r2SCAN run on Sr2Au2Al3 in C2/m finished: real part ε1 of the complex permittivity for 633 nm light = -5.4, dielectric loss factor ε″ at 633 nm wavelength = 17
r2SCAN run on Mg2Pt2In in C2/c finished: real part ε1 of the complex permittivity for 633 nm light = -2.9, dielectric loss factor ε″ at 633 nm wavelength = 13
r2SCAN run on CaCuAu3 in I4mm finished: real part ε1 of the complex permittivity for 633 nm light = -6.9, dielectric loss factor ε″ at 633 nm wavelength = 13
r2SCAN run on TaW4 in I4/m finished: real part ε1 of the complex permittivity for 633 nm light = -1.8, dielectric loss factor ε″ at 633 nm wavelength = 24
r2SCAN run on Ta2NiAl in P4mm finished: real part ε1 of the complex permittivity for 633 nm light = 2.1, dielectric loss factor ε″ at 633 nm wavelength = 22
r2SCAN run on NiGeSe in Pca21 finished: real part ε1 of the complex permittivity for 633 nm light = 16, dielectric loss factor ε″ at 633 nm wavelength = 34
r2SCAN run on Ti2VAuN in P4/mmm finished: real part ε1 of the complex permittivity for 633 nm light = 9.4, dielectric loss factor ε″ at 633 nm wavelength = 25
r2SCAN run on MgAg4Zn5 in P4/mmm finished: real part ε1 of the complex permittivity for 633 nm light = -18, dielectric loss factor ε″ at 633 nm wavelength = 18
r2SCAN+rVV10 run on CsH2Te in Cmcm finished: real part ε1 of the complex permittivity for 633 nm light = 4.1, dielectric loss factor ε″ at 633 nm wavelength = 0.34
r2SCAN run on MgZrPtGa in F-43m finished: real part ε1 of the complex permittivity for 633 nm light = 0.94, dielectric loss factor ε″ at 633 nm wavelength = 15
r2SCAN+rVV10 run on Ba3Tl4Sb4 in Immm finished: real part ε1 of the complex permittivity for 633 nm light = 8.0, dielectric loss factor ε″ at 633 nm wavelength = 23
r2SCAN run on Ba2Au3GaGe4 in P-4m2 finished: real part ε1 of the complex permittivity for 633 nm light = -2.2, dielectric loss factor ε″ at 633 nm wavelength = 15
r2SCAN run on BaIn3Ge in I4mm finished: real part ε1 of the complex permittivity for 633 nm light = -2.1, dielectric loss factor ε″ at 633 nm wavelength = 27
r2SCAN run on Ta2Nb5Sn in I4/mmm finished: real part ε1 of the complex permittivity for 633 nm light = -8.2, dielectric loss factor ε″ at 633 nm wavelength = 20
r2SCAN run on Mn2Si in I4/mmm finished: real part ε1 of the complex permittivity for 633 nm light = 4.7, dielectric loss factor ε″ at 633 nm wavelength = 23
r2SCAN+rVV10 run on Pt2SbTe2 in P63/mmc finished: real part ε1 of the complex permittivity for 633 nm light = -0.59, dielectric loss factor ε″ at 633 nm wavelength = 18
r2SCAN run on Sc2IrZn in Fm-3m finished: real part ε1 of the complex permittivity for 633 nm light = 0.24, dielectric loss factor ε″ at 633 nm wavelength = 8.9
r2SCAN run on MoPdPt in Pmmm finished: real part ε1 of the complex permittivity for 633 nm light = 7.1, dielectric loss factor ε″ at 633 nm wavelength = 34
r2SCAN run on Mg3Ni6Si5 in Pmmn finished: real part ε1 of the complex permittivity for 633 nm light = -2.4, dielectric loss factor ε″ at 633 nm wavelength = 15
r2SCAN run on CrMn6GaN2 in P4/mmm finished: real part ε1 of the complex permittivity for 633 nm light = 5.1, dielectric loss factor ε″ at 633 nm wavelength = 15
r2SCAN run on Zr6Co23 in Fm-3m finished: real part ε1 of the complex permittivity for 633 nm light = -2.4, dielectric loss factor ε″ at 633 nm wavelength = 26
r2SCAN run on LaCoAl5 in P4/mmm finished: real part ε1 of the complex permittivity for 633 nm light = 9.7, dielectric loss factor ε″ at 633 nm wavelength = 18
r2SCAN run on CaYSi4 in I-4m2 finished: real part ε1 of the complex permittivity for 633 nm light = -3.0, dielectric loss factor ε″ at 633 nm wavelength = 20
r2SCAN run on CaAuSi in P-6m2 finished: real part ε1 of the complex permittivity for 633 nm light = -5.8, dielectric loss factor ε″ at 633 nm wavelength = 8.2